According to transition-state theory on HSE06-D3(BJ)//r²SCAN+rVV10, the reaction [C4H9S]* + Hf(NMe2)4 → NMe2* + [C4H9S]Hf(NMe2)3 (Hf(NMe2)4 = tetrakis(dimethylamido)hafnium) at a full inhibitor layer of butanethiol (bound by BuSH + OH* → C4H9S* + H2O; 3.0 per nm²), less one molecule per cell, on hydroxylated ZrO2(-111) in the monoclinic phase, with 4.5 bridging OH/nm² (A = 1.33 nm², P = 10 Pa) (remark: not checked against measurements; no saddle was found; the adsorbed product is only the whole precursor, with a bridging ligand; the products lie above the transition state; with estimated vibrations) has a log₁₀ of the net reaction rate per surface site (s⁻¹) at 150 °C, side reactions ignored of -6.5, a log₁₀ of the net reaction rate per surface site (s⁻¹) at 250 °C, side reactions ignored of -4.6 and a log₁₀ of the net reaction rate per surface site (s⁻¹) at 350 °C, side reactions ignored of -3.4.